First-principles data

Formula & Symmetry & System & Functional & Remark & Formation energy [eV] \\
\hline
V2CoAl & I4/mmm & neutral V-on-Al antisite, 32-atom cell, from the pure elements & r²SCAN & - & 1.10 \\
ordered In$_{0.25}$Ga$_{0.75}$As$_{0.5}$Sb$_{0.5}$ & Cmm2 & In$_{Ga}^{0}$ (site 2 of 2), 32-atom cell, from the pure elements & mBEEF & doubtful: it includes the strain energy of another functional's geometry & -0.10 \\
Bi$_2$InSr & P4/mmm & Sr$_{In}^{0}$, 32-atom cell, from the pure elements & r2SCAN+SOC & doubtful: it includes the strain energy of another functional's geometry & -1.08 \\
Al$_2$GaPSb$_2$ & P3m1 & Ga$_{i}^{0}$, 54-atom cell, from the pure elements & PET-MAD-S 1.6+D3(BJ) (machine-learned potential) & - & 1.33 \\